We ran GGA-PBEsol on orthorhombic CuBaF4 in Cmc21, no. 36 (uniaxially strained by -2% along [100]) and found that its longest Cu bond length in the first coordination shell is 2.138 Å. When MgSnN2 in P3m1 is calculated with RPBE, the frequency of the lowest Γ-point optical mode (negative values denote imaginary frequencies) is 125.5 cm⁻¹. We ran r2SCAN+D3(BJ) on monoclinic Sn6SiC5 in Cm, no. 8 (P = 6 GPa) and found that its theoretical energy band gap is 0.00 eV. When hexagonal GaInSe3 in P63/mmc, no. 194 is calculated with PET-OMAD-S (machine-learned potential), the GH is 16.12 GPa, the Hill Young's modulus EH is 44.46 GPa, the elastic constant C11 is 81.64 GPa, the elastic constant C12 is 68.67 GPa, the elastic constant C13 is 38.51 GPa and the elastic constant C33 is 97.69 GPa. When orthorhombic PtRu3 in Pmm2, no. 25 is calculated with GGA-PBEsol, the unit cell dimension a is 2.716 Å, the cell length b is 4.304 Å, the unit cell dimension c is 4.697 Å, the theoretical density is 15.07 g cm⁻³ and the mean nearest-neighbour distance is 2.652 Å. When a 2D form of ordered GeS0.5Se0.5 (in-plane εxx = εyy = +2%) is calculated with r2SCAN+rVV10, the electron affinity (EA) is 3.38 eV. We ran SevenNet-l3i5 (machine-learned potential) on Pd6ZnBBi in P-6 and found that its frequency of the lowest Γ-point optical mode (negative values denote imaginary frequencies) is 15.76 cm⁻¹. We ran LDA on tetragonal Cr2Nb2CN in P4mm, no. 99 and found that its V/N is 10.9 Å³/atom. When a 2D form of ordered WS1.5Se0.5 is calculated with GGA-PBE (remark: doubtful), the electron affinity (EA) is 3.58 eV. We ran LDA on rhombohedral GaIn4AsSb4 in R-3m, no. 166 and found that its density of states within about 0.2 eV of the Fermi energy is 0.573 states/eV per atom. When orthorhombic W3CrC2N2 in Fmm2, no. 42 (ε_biax = -2.4% in the (001) plane) is calculated with r²SCAN, the V/N is 9.5 Å³/atom. We ran GGA-PBEsol on orthorhombic TiZrBa2O6 in Pmm2, no. 25 (uniaxially strained by -1.6% along [100]) (remark: doubtful) and found that its orientationally averaged effective hole mass (harmonic average) is 1.226 m₀.